HSE06 run on BaPr2MnS5 (I4/mcm, #140), (101) facet, terminated by half a layer of S, with S and Pr beneath, from the bulk band edges (remark: 4f levels left out) finished: conduction band minimum below the vacuum level = 3.89 eV
r²SCAN+rVV10 run on Cu2CdSnTe3S (Cm, #8), (010) facet, terminated by half a layer of Te, with Cu beneath finished: tensile surface stress τ averaged over in-plane directions = 0.1 N/m
r2SCAN run on CaZnSi2O6 clinopyroxene, neutral oxygen-site vacancy, site 8f at 0.14 0.25 0.68, O-rich finished: E_f = 5.74 eV
r²SCAN with HSE06 band edges run on CaCl2-type platinum(IV) oxide, nickel-on-platinum substitution (remark: further charges may be stable) finished: no. of unpaired electrons for defect charge 0 = 0.00, no. of unpaired electrons for defect charge -1 = 1, no. of unpaired electrons for defect charge -2 = 2